monoclinic V5P4Br4 (#8) | DFT-LDA | calculated band gap: 0.00 eV
silicon disulfide (SiS2), free-standing 2D crystal | DFT (PBEsol) | avg. NN distance rNN: 2.155 Å | height difference Δz between the highest and lowest atoms: 2.714 Å | lattice parameter a: 3.349 Å | mean distance d_avg of the 4 nearest atoms from the Si site: 2.155 Å
cubic CoAg2Sb (#225) | PET-OMat-S (machine-learned potential) (remark: not the ground state; without LO-TO splitting) | highest optical phonon frequency at Γ: 123 cm⁻¹
orthorhombic Zn4S2SeTe (#25) | HSE06@PBE | calculated min. direct gap: 2.131 eV